BaSrNiWO6 in F-43m was studied in r2SCAN+U, where its net spin moment equals 0.0 Bohr magnetons per atom.
Within r2SCAN+U, Ti2SnO6 in P-31m is found to have a net spin moment of 0.0 Bohr magnetons per atom.
Within DFT (r2SCAN), Rb2LiAlH6 in P-3m1 is found to have a net spin moment of 0.0 Bohr magnetons per atom.
Within r2SCAN+rVV10, chalcopyrite AgAlS2 in I-42d is found to have a net spin moment of 0.0 Bohr magnetons per atom.
LiSb3O4Cl2 in Amm2 was studied in DFT (r2SCAN), where its net spin moment equals 0.0 Bohr magnetons per atom.
Ga8BiSb7 in F-43m was studied in r2SCAN+rVV10, where its net spin moment equals 0.0 Bohr magnetons per atom.
Within DFT (r2SCAN), Ag6CdF12 in R-3 is found to have a net spin moment of 0.2 Bohr magnetons per atom.
Si2BP in R3m was studied in DFT (r2SCAN), where its net spin moment equals 0.0 Bohr magnetons per atom.